With DFT-PBEsol, we obtain for HfNbGe2O8 (P422) a ρ of 7.567 g cm⁻³, an average distance from each atom to its closest neighbor of 1.860 Å, an a-axis length of 5.068 Å, a lattice constant c of 4.653 Å and a Ge–neighbour distance averaged over the 4 closest atoms of 1.799 Å.

Calculations on HfTiGe2O8 (Immm) with PET-OMat-S (machine-learned potential) yield a mixing enthalpy with respect to Cmmm TiGeO4 and Cmmm HfGeO4 of 3.677 meV per atom.

Calculations on a bromine dopant on a sulfur site (Br(S)) (next to 3 Mo) in TaMoS4 (P-6m2) (1 of 16 replaced) with PBE+D3(BJ) yield an electronic density of states near the Fermi level (within about 0.4 eV) of 0.422 states/eV per atom.

With DFT-PBE, we obtain for hafnium mononitride (P6_3/mmc) (remark: doubtful) an average Fermi velocity of 5.164 10⁵ m/s.